{"compound": "tetragonal Al2Cu", "space_group": "I4/mmm", "system": "at 3 GPa", "method": "SevenNet-l3i5 (machine-learned potential)", "remark": "without LO-TO splitting", "highest zone-center phonon [cm⁻¹]": 314}
{"compound": "Ge2SiN4", "space_group": "I-42d", "method": "GGA-PBEsol", "volume [Å³ per atom]": 11}